hybrid DFT (HSE06) gives ScAgSe2 (space group P212121) a theoretical energy band gap of 1.73 eV. HSE12s predicts that a (100)-oriented surface of VSn2 intermetallic (space group I4/mcm, #140) (10.0 Å slab) has a theoretical energy band gap of 0.00 eV. hybrid DFT (HSE06) gives a (10-10)-oriented surface of WRu5 intermetallic (space group P-62m, #189) (16.3 Å slab) a theoretical energy band gap of 0.00 eV. TM predicts that a (10-10)-oriented surface of titanium nickel silicide TiNi2Si6 (space group P-3m1, #164) (6.4 Å slab) has a theoretical energy band gap of 0.00 eV. r2SCAN+SOC gives a (100)-oriented surface of strontium calcium silicide SrCaSi4 (space group I-4m2, #119) (10.8 Å slab) a theoretical energy band gap of 0.00 eV. r2SCAN+rVV10 predicts that a (11-20)-oriented surface of magnesium titanium oxide MgTi3O6 (space group R-3, #148) (5.2 Å slab) has a theoretical energy band gap of 0.35 eV. hybrid DFT (HSE06) predicts that a (11-20)-oriented surface of indium nickel oxide InNiO3 (space group R3c, #161) (10.4 Å slab) has a theoretical energy band gap of 0.69 eV. HSE12 gives a sheet of AsSeCl (space group C2/m, #12) (1-layer slab) a theoretical energy band gap of 2.03 eV.